Calculated properties

In2GaAl3P6 (P3m1, No. 156); DFT (PBE); single-crystal elastic constant C13 35.50 GPa; single-crystal elastic constant C33 154.5 GPa; single-crystal elastic constant C44 32.90 GPa; VRH Poisson's ratio 0.267; Vickers hardness HV from an empirical formula 6.045 GPa; longitudinal acoustic velocity (polycrystalline average) 6.030 km/s
WRu2Co (P4/mmm, No. 123); r2SCAN meta-GGA; single-crystal elastic constant C13 253.7 GPa; single-crystal elastic constant C33 454.7 GPa; single-crystal elastic constant C44 225.3 GPa; VRH Poisson's ratio 0.272; longitudinal acoustic velocity (polycrystalline average) 6.229 km/s; transverse wave speed cT in a polycrystalline solid 3.486 km/s
chalcopyrite LiInTe2; r2SCAN meta-GGA; single-crystal elastic constant C13 22.45 GPa; single-crystal elastic constant C33 38.90 GPa; single-crystal elastic constant C44 17.18 GPa; VRH Poisson's ratio 0.304; longitudinal acoustic velocity (polycrystalline average) 2.987 km/s; transverse wave speed cT in a polycrystalline solid 1.586 km/s
Sc2GaAl3N6 (P3m1, No. 156); DFT-LDA; single-crystal elastic constant C13 99.70 GPa; single-crystal elastic constant C33 557.8 GPa; single-crystal elastic constant C44 145.6 GPa; VRH Poisson's ratio 0.226; longitudinal acoustic velocity (polycrystalline average) 9.901 km/s; transverse wave speed cT in a polycrystalline solid 5.890 km/s
LiSbS2 (P-3m1, No. 164); DFT (PBEsol); single-crystal elastic constant C13 21.09 GPa; single-crystal elastic constant C33 81.04 GPa; single-crystal elastic constant C44 20.00 GPa; VRH Poisson's ratio 0.270; longitudinal acoustic velocity (polycrystalline average) 4.550 km/s; transverse wave speed cT in a polycrystalline solid 2.554 km/s
ordered Sc0.5In0.5N (R-3m, No. 166); DFT (PBE); single-crystal elastic constant C13 88.18 GPa; single-crystal elastic constant C33 339.4 GPa; single-crystal elastic constant C44 76.32 GPa
Al3SbAs2 (P3m1, No. 156); DFT (PBE); single-crystal elastic constant C13 30.15 GPa; single-crystal elastic constant C33 122.1 GPa; single-crystal elastic constant C44 31.03 GPa
WRh (P4/mmm, No. 123); RPBE; single-crystal elastic constant C13 189.2 GPa; single-crystal elastic constant C33 478.9 GPa; single-crystal elastic constant C44 183.4 GPa; VRH Poisson's ratio 0.278; longitudinal acoustic velocity (polycrystalline average) 5.563 km/s; transverse wave speed cT in a polycrystalline solid 3.086 km/s
CuZnO2 (P3m1, No. 156); DFT (PBEsol); single-crystal elastic constant C13 119.2 GPa; single-crystal elastic constant C33 217.4 GPa; single-crystal elastic constant C44 18.83 GPa; largest local magnetic moment (spin contribution) 0.189 μ_B; VRH Poisson's ratio 0.416; longitudinal acoustic velocity (polycrystalline average) 5.583 km/s
ordered W0.25Mo0.75S2 (P-6m2, No. 187); GFN1-xTB (tight binding) (remark: doubtful: it relaxed to a cell whose proportions differ from the given one's by over 8%); single-crystal elastic constant C13 12.27 GPa; single-crystal elastic constant C33 82.61 GPa; single-crystal elastic constant C44 7.83 GPa; VRH Poisson's ratio 0.291
Al2CS (R3m, No. 160); DFT (PBEsol); single-crystal elastic constant C13 35.60 GPa; single-crystal elastic constant C33 169.1 GPa; single-crystal elastic constant C44 42.71 GPa
wurtzite CdTe (P63mc); PBE+D3; single-crystal elastic constant C13 26.87 GPa; single-crystal elastic constant C33 65.56 GPa; single-crystal elastic constant C44 10.13 GPa; VRH Poisson's ratio 0.360; longitudinal acoustic velocity (polycrystalline average) 3.107 km/s; transverse wave speed cT in a polycrystalline solid 1.454 km/s; vs lab value: CdTe (zincblende, F-43m): Poisson's ratio 0.41, longitudinal speed of sound 3.35 km/s, transverse speed of sound 1.7 km/s (300 K)
ordered W0.5Mo0.5SSe (P-6m2, No. 187); GFN1-xTB (tight binding); single-crystal elastic constant C13 12.00 GPa; single-crystal elastic constant C33 78.57 GPa; single-crystal elastic constant C44 9.44 GPa; VRH Poisson's ratio 0.266
Li4SrSe2I2 (P4/mmm); DFT (PBEsol); single-crystal elastic constant C13 15.87 GPa; single-crystal elastic constant C33 33.71 GPa; single-crystal elastic constant C44 7.38 GPa
LuGaAl2O6 (R3, No. 146); DFT (PBE); single-crystal elastic constant C13 96.77 GPa; single-crystal elastic constant C33 278.5 GPa; single-crystal elastic constant C44 81.89 GPa; VRH Poisson's ratio 0.298; longitudinal acoustic velocity (polycrystalline average) 6.814 km/s; transverse wave speed cT in a polycrystalline solid 3.656 km/s
InAl2P2Sb (P3m1, No. 156); DFT (PBEsol); single-crystal elastic constant C13 36.42 GPa; single-crystal elastic constant C33 129.6 GPa; single-crystal elastic constant C44 28.92 GPa; VRH Poisson's ratio 0.282; Vickers hardness HV from an empirical formula 5.107 GPa; longitudinal acoustic velocity (polycrystalline average) 5.321 km/s
Be2AsI (P3m1, No. 156); PBE+D3(BJ); single-crystal elastic constant C13 4.68 GPa; single-crystal elastic constant C33 42.17 GPa; single-crystal elastic constant C44 9.46 GPa; VRH Poisson's ratio 0.246
ScAlO3 (R3c, No. 161); r2SCAN+D3(BJ)-ATM; single-crystal elastic constant C13 100.8 GPa; single-crystal elastic constant C33 264.3 GPa; single-crystal elastic constant C44 111.4 GPa; VRH Poisson's ratio 0.263; longitudinal acoustic velocity (polycrystalline average) 9.181 km/s; transverse wave speed cT in a polycrystalline solid 5.205 km/s; vs lab value: ScAlO3 (Pnma): transverse speed of sound 4.86 km/s (polycrystal, bulk density 4.15 g/cm3); ScAlO3 (perovskite, Pnma): longitudinal speed of sound 10.08 km/s (isotropic aggregate)
Cs2RbI3 (I4/mmm, No. 139); DFT (PBEsol); single-crystal elastic constant C13 2.66 GPa; single-crystal elastic constant C33 25.63 GPa; single-crystal elastic constant C44 2.26 GPa
ScAl2GaO6 (R3, No. 146); DFT (PBEsol); single-crystal elastic constant C13 123.0 GPa; single-crystal elastic constant C33 344.4 GPa; single-crystal elastic constant C44 102.7 GPa; VRH Poisson's ratio 0.289; longitudinal acoustic velocity (polycrystalline average) 8.837 km/s; transverse wave speed cT in a polycrystalline solid 4.816 km/s
MoSeTe (P-6m2, No. 187); DFT-LDA; single-crystal elastic constant C13 14.85 GPa; single-crystal elastic constant C33 56.42 GPa; single-crystal elastic constant C44 24.53 GPa; VRH Poisson's ratio 0.192
B6N5P (R32, No. 155); GFN1-xTB (tight binding); single-crystal elastic constant C13 6.24 GPa; single-crystal elastic constant C33 19.56 GPa; single-crystal elastic constant C44 3.88 GPa
CuSnO2 (P4mm, No. 99); PBE+D3(BJ); single-crystal elastic constant C13 27.32 GPa; single-crystal elastic constant C33 14.50 GPa; single-crystal elastic constant C44 3.94 GPa; VRH Poisson's ratio 0.318
ordered In0.75Ga0.25Se0.75S0.25 (P3m1, No. 156); PBE+D3(BJ); single-crystal elastic constant C13 12.85 GPa; single-crystal elastic constant C33 34.63 GPa; single-crystal elastic constant C44 9.97 GPa; VRH Poisson's ratio 0.264